First-principles data

formula & case & method & result \\
\hline
reactant complex for protolysis of Ni(acac)2 by CH3CH(CH3)OH in the gas phase, releasing Hacac and leaving Ni(CH3CH(CH3)O)(acac) & triplet; Hacac: acetylacetone (enol), acac: acetylacetonate & ωB97X-V & H-O distance (bond that the reaction forms) 2.04 Å; H-O Mayer bond order (bond that the reaction forms) 0.03 \\
the transition state of the gas-phase protolysis Ir(hfac)(CO)2 + HI → IrI(CO)2 + Hhfac & singlet path, step 1 of 2; Hhfac: hexafluoroacetylacetone (enol), hfac: hexafluoroacetylacetonate & ωB97X-D3(BJ) & H-O distance (bond that the reaction forms) 2.66 Å; H-O Mayer bond order (bond that the reaction forms) 0.00 \\
pre-reaction adduct of Ti(CH3CH(CH3)O)4 and CH3OH on the gas-phase protolysis path yielding Ti(CH3CH(CH3)O)3(CH3O) + CH3CH(CH3)OH & calculated as a singlet & ωB97X-D3(BJ) & H-O distance (bond that the reaction forms) 1.93 Å; H-O Mayer bond order (bond that the reaction forms) 0.03 \\
the gas-phase reaction Hf(MeCp)2(CH3)2 + HOSiH2OSiH2OH → Hf(OSiH2OSiH2OH)(MeCp)2(CH3) + CH4 & second reactant: a molecular model of a pair of neighbouring silanols; surface modeled: silica & ωB97X-D3(BJ) & H-O distance (shorter reacting bond in the second reactant) 0.96 Å; H-O Mayer bond order (shorter reacting bond in the second reactant) 0.94; H-O distance (longer reacting bond in the second reactant) 0.97 Å; H-O Mayer bond order (longer reacting bond in the second reactant) 0.93 \\
reactant complex of the gas-phase protolysis Ni(dmap)2 + CH3OH → Ni(CH3O)(dmap) + Hdmap & singlet; Hdmap: 1-dimethylamino-2-propanol, dmap: 1-dimethylamino-2-propoxide & ωB97X-D3(BJ) & H-O distance (bond that the reaction forms) 1.75 Å; H-O Mayer bond order (bond that the reaction forms) 0.11 \\
the reactant complex of the gas-phase protolysis Ru(acac)2(CO)2 + H2O2 → Ru(acac)(OOH)(CO)2 + Hacac & singlet; Hacac: acetylacetone (enol), acac: acetylacetonate & ωB97X-D3(BJ) & H-O distance (bond that the reaction forms) 1.85 Å; H-O Mayer bond order (bond that the reaction forms) 0.04 \\